Relaxed structures from a DFT study of these cases:
- the Ni-H pair (Ni on Cu's site and interstitial H) in Cu (Fm-3m); 108-site supercell
- Ni on Cu's site in Cu (Fm-3m); 108-site supercell
- interstitial H in Cu (Fm-3m); 108-site supercell

They can include metastable forms, forms that only their symmetry keeps from distorting, and reference structures, such as a clean host or a free molecule. Many lattices were held, and may come from another functional. Learned potentials proposed many of the starting structures, and made any amorphous part.

A supercell with Ni in place of Cu and interstitial H (107 Cu, 1 H and 1 Ni atoms), relaxed in r2SCAN:
109
Lattice="0 0 10.7158 10.7158 0 0 0 10.7158 0" pbc="T T T"
Cu 1.786 5.358 0.002
H 7.144 0 1.619
Cu 1.786 0 1.786
Cu 5.314 0 1.778
Cu 8.974 0 1.778
Cu 0.006 1.793 1.786
Cu 3.566 1.793 1.786
Cu 7.144 1.83 1.778
Cu 1.786 3.575 1.789
Cu 5.351 3.578 1.786
Cu 8.937 3.578 1.786
Cu 0.003 5.358 1.789
Cu 3.569 5.358 1.789
Cu 7.144 5.358 1.786
Cu 1.786 7.141 1.789
Cu 5.351 7.138 1.786
Cu 8.937 7.138 1.786
Cu 0.006 8.922 1.786
Cu 3.566 8.922 1.786
Cu 7.144 8.886 1.778
Cu 0.002 0 3.575
Cu 3.57 0 3.575
Cu 7.144 0 3.597
Cu 1.786 1.788 3.577
Cu 5.349 1.794 3.577
Cu 8.938 1.794 3.577
Cu 0.004 3.575 3.578
Cu 3.568 3.575 3.578
Cu 7.144 3.574 3.575
Cu 1.786 5.358 3.578
Cu 5.355 5.358 3.577
Cu 8.932 5.358 3.577
Cu 0.004 7.14 3.578
Cu 3.568 7.14 3.578
Cu 7.144 7.142 3.575
Cu 1.786 8.927 3.577
Cu 5.349 8.921 3.577
Cu 8.938 8.921 3.577
Cu 1.786 0 5.361
Cu 5.354 0 5.356
Cu 8.933 0 5.356
Cu 0.003 1.788 5.362
Cu 3.569 1.788 5.362
Cu 7.144 1.789 5.356
Cu 1.786 3.573 5.363
Cu 5.356 3.575 5.362
Cu 8.932 3.575 5.362
Cu 0.001 5.358 5.363
Cu 3.57 5.358 5.363
Cu 7.144 5.358 5.361
Cu 1.786 7.142 5.363
Cu 5.356 7.141 5.362
Cu 8.932 7.141 5.362
Cu 0.003 8.927 5.362
Cu 3.569 8.927 5.362
Cu 7.144 8.926 5.356
Cu 3.574 0 7.144
Cu 7.144 0 7.142
Cu 10.714 0 7.144
Cu 1.786 1.787 7.145
Cu 5.358 1.786 7.142
Cu 8.93 1.786 7.142
Cu 0.001 3.573 7.145
Cu 3.571 3.573 7.145
Cu 7.144 3.57 7.144
Cu 1.786 5.358 7.147
Cu 5.357 5.358 7.145
Cu 8.931 5.358 7.145
Cu 0.001 7.143 7.145
Cu 3.571 7.143 7.145
Cu 7.144 7.146 7.144
Cu 1.786 8.929 7.145
Cu 5.358 8.93 7.142
Cu 8.93 8.93 7.142
Cu 1.786 0 8.924
Cu 5.361 0 8.933
Cu 8.926 0 8.933
Cu 0.002 1.788 8.925
Cu 3.57 1.788 8.925
Cu 7.144 1.782 8.933
Cu 1.786 3.574 8.929
Cu 5.356 3.574 8.925
Cu 8.932 3.574 8.925
Cu 0.002 5.358 8.929
Cu 3.57 5.358 8.929
Cu 7.144 5.358 8.924
Cu 1.786 7.142 8.929
Cu 5.356 7.141 8.925
Cu 8.932 7.141 8.925
Cu 0.002 8.928 8.925
Cu 3.57 8.928 8.925
Cu 7.144 8.933 8.933
Cu 0.006 0 10.706
Cu 3.566 0 10.706
Ni 7.144 0 10.69
Cu 1.786 1.789 10.712
Cu 5.352 1.792 10.704
Cu 8.936 1.792 10.704
Cu 0.003 3.575 10.714
Cu 3.569 3.575 10.714
Cu 7.144 3.578 10.706
Cu 5.355 5.358 10.712
Cu 8.933 5.358 10.712
Cu 0.003 7.141 10.714
Cu 3.569 7.141 10.714
Cu 7.144 7.138 10.706
Cu 1.786 8.927 10.712
Cu 5.352 8.923 10.704
Cu 8.936 8.923 10.704

A supercell with Ni in place of Cu and interstitial H (107 Cu, 1 H and 1 Ni atoms), relaxed in r2SCAN:
109
Lattice="0 0 10.7158 10.7158 0 0 0 10.7158 0" pbc="T T T"
Cu 3.574 3.57 0
Cu 1.788 0.007 1.786
Cu 5.361 0.006 1.779
Cu 8.923 0.04 1.779
Cu 0.005 1.79 1.786
Cu 3.572 1.788 1.787
Cu 7.138 1.783 1.779
Cu 1.788 3.573 1.787
Cu 5.356 3.571 1.787
Cu 8.93 3.573 1.786
Cu 0.006 5.356 1.786
Cu 3.571 5.356 1.787
Cu 7.137 5.355 1.786
Cu 1.788 7.138 1.786
Cu 5.354 7.139 1.786
Cu 8.929 7.103 1.785
Cu 0.041 8.93 1.785
Cu 3.571 8.93 1.786
Cu 7.104 8.937 1.779
H 8.943 8.916 1.799
Cu 0.009 0.012 3.581
Cu 3.573 0.003 3.573
Cu 7.132 0.012 3.583
Cu 1.79 1.791 3.575
Cu 5.354 1.79 3.576
Cu 8.929 1.79 3.577
Cu 0.002 3.573 3.574
Cu 3.572 3.572 3.574
Cu 7.141 3.571 3.573
Cu 1.79 5.354 3.575
Cu 5.353 5.354 3.575
Cu 8.93 5.356 3.578
Cu 0.011 7.132 3.583
Cu 3.571 7.142 3.574
Cu 7.131 7.135 3.581
Cu 1.788 8.93 3.578
Cu 5.354 8.93 3.577
Cu 8.929 8.93 3.613
Cu 1.79 0.004 5.362
Cu 5.353 0.003 5.362
Cu 8.93 0.007 5.36
Cu 0.003 1.791 5.362
Cu 3.572 1.788 5.36
Cu 7.141 1.791 5.362
Cu 1.788 3.573 5.36
Cu 5.356 3.572 5.36
Cu 8.931 3.573 5.36
Cu 0.003 5.354 5.361
Cu 3.571 5.356 5.36
Cu 7.14 5.354 5.362
Cu 1.79 7.141 5.361
Cu 5.353 7.141 5.362
Cu 8.93 7.138 5.36
Cu 0.006 8.93 5.36
Cu 3.571 8.929 5.36
Cu 7.137 8.929 5.36
Cu 0.001 0.003 7.145
Cu 3.574 0 7.146
Cu 7.142 0.002 7.144
Cu 1.789 1.788 7.144
Cu 5.357 1.787 7.145
Cu 8.931 1.788 7.144
Cu 0.002 3.572 7.144
Cu 3.572 3.572 7.144
Cu 7.144 3.57 7.146
Cu 1.788 5.356 7.143
Cu 5.356 5.355 7.144
Cu 8.931 5.356 7.143
Cu 0.002 7.142 7.143
Cu 3.572 7.142 7.144
Cu 7.141 7.143 7.145
Cu 1.788 8.929 7.143
Cu 5.356 8.929 7.144
Cu 8.93 8.93 7.143
Cu 1.791 0.003 8.925
Cu 5.361 0.002 8.933
Cu 8.923 0.006 8.933
Cu 0.004 1.79 8.926
Cu 3.573 1.787 8.929
Cu 7.142 1.783 8.933
Cu 1.789 3.572 8.928
Cu 5.357 3.571 8.929
Cu 8.931 3.571 8.928
Cu 0.003 5.354 8.925
Cu 3.572 5.355 8.928
Cu 7.141 5.353 8.925
Cu 1.79 7.141 8.925
Cu 5.354 7.14 8.926
Cu 8.929 7.139 8.926
Cu 0.005 8.93 8.926
Cu 3.572 8.929 8.928
Cu 7.138 8.937 8.933
Cu 0.011 0.012 10.704
Cu 3.572 0.002 10.714
Ni 7.129 0.015 10.701
Cu 1.791 1.791 10.713
Cu 5.361 1.783 10.714
Cu 8.923 1.783 10.71
Cu 0.001 3.571 10.713
Cu 7.142 3.572 10.714
Cu 1.79 5.354 10.712
Cu 5.353 5.353 10.713
Cu 8.93 5.355 10.709
Cu 0.009 7.135 10.703
Cu 3.573 7.143 10.713
Cu 7.132 7.133 10.704
Cu 1.788 8.929 10.709
Cu 5.361 8.937 10.71
Cu 8.923 8.937 10.676

A supercell with Ni in place of Cu and interstitial H (107 Cu, 1 H and 1 Ni atoms), relaxed in r2SCAN:
109
Lattice="0 0 10.7158 10.7158 0 0 0 10.7158 0" pbc="T T T"
Cu 3.572 0 0.041
Ni 7.147 0 0.004
Cu 10.712 0 0.006
Cu 1.775 1.796 0.011
Cu 5.377 1.79 0.01
Cu 8.923 1.78 0.001
Cu 3.575 3.573 0.007
Cu 7.149 3.576 0.003
Cu 10.71 3.574 0.003
Cu 1.785 5.358 0.004
Cu 5.361 5.358 0.003
Cu 8.931 5.358 0.002
Cu 3.575 7.142 0.007
Cu 7.149 7.14 0.003
Cu 10.71 7.142 0.003
Cu 1.775 8.919 0.011
Cu 5.377 8.926 0.01
Cu 8.923 8.936 0.001
Cu 1.779 0 1.789
Cu 5.373 0 1.78
Cu 8.922 0 1.779
Cu 3.573 1.792 1.789
Cu 7.149 1.781 1.78
Cu 10.71 1.789 1.79
Cu 1.783 3.576 1.791
Cu 5.362 3.575 1.789
Cu 8.93 3.573 1.787
Cu 3.573 5.358 1.79
Cu 7.146 5.358 1.787
Cu 10.714 5.358 1.789
Cu 1.783 7.14 1.791
Cu 5.362 7.141 1.789
Cu 8.93 7.143 1.787
Cu 3.573 8.924 1.789
Cu 7.149 8.935 1.78
Cu 10.71 8.927 1.79
Cu 3.575 0 3.569
Cu 7.147 0 3.571
Cu 10.711 0 3.57
Cu 1.784 1.788 3.572
Cu 5.361 1.787 3.569
Cu 8.929 1.786 3.569
Cu 3.572 3.574 3.573
Cu 7.146 3.571 3.568
Cu 10.713 3.573 3.573
Cu 1.784 5.358 3.574
Cu 5.359 5.358 3.571
Cu 8.93 5.358 3.571
Cu 3.572 7.142 3.573
Cu 7.146 7.145 3.568
Cu 10.713 7.142 3.573
Cu 1.784 8.928 3.572
Cu 5.361 8.929 3.569
Cu 8.929 8.93 3.569
Cu 1.78 0 5.355
Cu 5.366 0 5.354
Cu 8.929 0 5.356
Cu 3.573 1.792 5.355
Cu 7.148 1.789 5.353
Cu 10.71 1.789 5.354
Cu 1.782 3.576 5.355
Cu 5.361 3.576 5.353
Cu 8.929 3.573 5.356
Cu 3.572 5.358 5.357
Cu 7.146 5.358 5.355
Cu 10.712 5.358 5.357
Cu 1.782 7.14 5.355
Cu 5.361 7.14 5.353
Cu 8.929 7.143 5.356
Cu 3.573 8.924 5.355
Cu 7.148 8.927 5.353
Cu 10.71 8.927 5.354
Cu 3.575 0 7.104
Cu 7.147 0 7.138
Cu 10.711 0 7.141
Cu 1.774 1.796 7.133
Cu 5.37 1.796 7.134
Cu 8.929 1.788 7.143
Cu 3.572 3.575 7.138
Cu 7.148 3.574 7.143
Cu 10.71 3.576 7.142
Cu 1.783 5.358 7.143
Cu 5.36 5.358 7.142
Cu 8.929 5.358 7.144
Cu 3.572 7.141 7.138
Cu 7.148 7.142 7.143
Cu 10.71 7.14 7.142
Cu 1.774 8.92 7.133
Cu 5.37 8.92 7.134
Cu 8.929 8.928 7.143
Cu 1.745 0 8.93
H 3.584 0 8.934
Cu 5.405 0 8.938
Cu 8.921 0 8.938
Cu 3.572 1.827 8.93
Cu 7.147 1.785 8.937
Cu 10.711 1.791 8.931
Cu 1.779 3.575 8.931
Cu 5.366 3.575 8.931
Cu 8.93 3.573 8.931
Cu 3.572 5.358 8.931
Cu 7.147 5.358 8.931
Cu 10.713 5.358 8.931
Cu 1.779 7.141 8.931
Cu 5.366 7.141 8.931
Cu 8.93 7.143 8.931
Cu 3.572 8.889 8.93
Cu 7.147 8.931 8.937
Cu 10.711 8.925 8.931

A supercell with Ni in place of Cu and interstitial H (107 Cu, 1 H and 1 Ni atoms), relaxed in r2SCAN:
109
Lattice="0 0 10.7158 10.7158 0 0 0 10.7158 0" pbc="T T T"
H 7.986 0.842 0.842
Cu 0.014 1.793 1.793
Cu 3.573 1.787 1.787
Cu 7.096 1.833 1.833
Cu 1.791 3.577 1.788
Cu 5.345 3.585 1.787
Cu 8.937 3.586 1.793
Cu 0.005 5.363 1.788
Cu 3.569 5.361 1.786
Cu 7.141 5.36 1.788
Cu 1.789 7.141 1.786
Cu 5.353 7.141 1.785
Cu 8.931 7.145 1.787
Cu 0.013 8.917 1.787
Cu 3.569 8.925 1.785
Cu 7.138 8.924 1.783
Cu 1.788 10.713 1.788
Cu 5.352 10.71 1.783
Cu 8.977 10.668 1.833
Cu 1.791 1.788 3.577
Cu 5.345 1.787 3.585
Cu 8.937 1.793 3.586
Cu 0.004 3.576 3.576
Cu 3.569 3.576 3.576
Cu 7.142 3.582 3.582
Cu 1.787 5.359 3.574
Cu 5.353 5.362 3.575
Cu 8.932 5.363 3.577
Cu 0.004 7.141 3.576
Cu 3.571 7.142 3.573
Cu 7.141 7.142 3.573
Cu 1.79 8.925 3.575
Cu 5.355 8.927 3.572
Cu 8.931 8.917 3.585
Cu 0.01 10.714 3.582
Cu 3.57 10.712 3.573
Cu 7.139 10.711 3.587
Cu 0.005 1.788 5.363
Cu 3.569 1.786 5.361
Cu 7.141 1.788 5.36
Cu 1.787 3.574 5.359
Cu 5.353 3.575 5.362
Cu 8.932 3.577 5.363
Cu 0.002 5.359 5.359
Cu 3.57 5.358 5.358
Cu 7.141 5.358 5.358
Cu 1.786 7.142 5.358
Cu 5.353 7.142 5.358
Cu 8.93 7.141 5.361
Cu 0.003 8.925 5.362
Cu 3.57 8.925 5.358
Cu 7.14 8.925 5.361
Cu 1.786 10.713 5.358
Cu 5.353 10.712 5.361
Cu 8.932 10.713 5.36
Cu 1.789 1.786 7.141
Cu 5.353 1.785 7.141
Cu 8.931 1.787 7.145
Cu 0.004 3.576 7.141
Cu 3.571 3.573 7.142
Cu 7.141 3.573 7.142
Cu 1.786 5.358 7.142
Cu 5.353 5.358 7.142
Cu 8.93 5.361 7.141
Cu 0.001 7.142 7.142
Cu 3.569 7.141 7.141
Cu 7.141 7.14 7.14
Cu 1.786 8.925 7.142
Cu 5.352 8.924 7.139
Cu 8.929 8.925 7.141
Cu 0.001 10.712 7.142
Cu 3.568 10.713 7.14
Cu 7.14 10.712 7.144
Cu 0.013 1.787 8.917
Cu 3.569 1.785 8.925
Cu 7.138 1.783 8.924
Cu 1.79 3.575 8.925
Cu 5.355 3.572 8.927
Cu 8.931 3.585 8.917
Cu 0.003 5.362 8.925
Cu 3.57 5.358 8.925
Cu 7.14 5.361 8.925
Cu 1.786 7.142 8.925
Cu 5.352 7.139 8.924
Cu 8.929 7.141 8.925
Cu 0 8.927 8.927
Cu 3.567 8.924 8.924
Cu 7.138 8.92 8.92
Cu 1.789 10.712 8.925
Cu 5.348 10.709 8.92
Cu 8.927 10.71 8.924
Cu 1.788 1.788 10.713
Cu 5.352 1.783 10.71
Cu 8.977 1.833 10.668
Cu 0.01 3.582 10.714
Cu 3.57 3.573 10.712
Cu 7.139 3.587 10.711
Cu 1.786 5.358 10.713
Cu 5.353 5.361 10.712
Cu 8.932 5.36 10.713
Cu 0.001 7.142 10.712
Cu 3.568 7.14 10.713
Cu 7.14 7.144 10.712
Cu 1.789 8.925 10.712
Cu 5.348 8.92 10.709
Cu 8.927 8.924 10.71
Cu 0.015 10.711 10.711
Cu 3.572 10.712 10.712
Ni 7.09 10.662 10.662
